r²SCAN predicts that Ba3ZnTiWO9 in P63mc has a mean on site force constant (Ba) of 96 N/m, a mean on site force constant (Zn) of 116 N/m, a mean on site force constant (Ti) of 428 N/m, a mean on site force constant (W) of 639 N/m and a mean on site force constant (O) of 188 N/m.